Computed values

compound & system & theory & remark & result \\
\hline
the gas-phase reaction Rh(MeCp)(cod) + H2 → RhH(cod) + MeCpH & cod: 1,5-cyclooctadiene & CCSD(T)//PBE0-D3(BJ) & not checked against measurements; the saddle lies below the separated products; oxidative addition wasn't searched & single-step enthalpy of the transition state relative to separated reactants at 298 K 167.9 kJ mol⁻¹ \\
gas-phase reaction Al(CH₃)₃ + N₂H₄ → Al(NH₂NH)(CH₃)₂ + CH₄ & - & CCSD(T)//ωB97X-D3(BJ) & the same calculation in ωB97M-V missed its lab check on activation energies & enthalpy barrier at 298 K with respect to the free reactants on the singlet potential energy surface 17.9 kJ mol⁻¹ \\
gas-phase reaction Ni(CH₂CHCH₂)₂ + CH₃OH → Ni(CH₂CHCH₂)(CH₃O) + CH₃CHCH₂ & - & ωB97M-V//ωB97X-D3(BJ) & this method missed its lab check on activation energies; the saddle lies below the separated products; part of the path wasn't followed, so the barrier may be higher & enthalpy barrier at 298 K with respect to the free reactants on the singlet potential energy surface 49.5 kJ mol⁻¹ \\
gas-phase reaction GeH3(OMe) → GeH4 + HCHO & - & ωB97M-V//PBE0-D3(BJ) & not checked against measurements; a structure keeps a stray imaginary mode & one-step enthalpic barrier at 298 K 279.1 kJ mol⁻¹; ΔG‡ (298 K, 1 bar), one step 281 kJ mol⁻¹; ΔG‡ (500 K, 1 bar), one step 282 kJ mol⁻¹; ΔG‡ (700 K, 1 bar), one step 284 kJ mol⁻¹ \\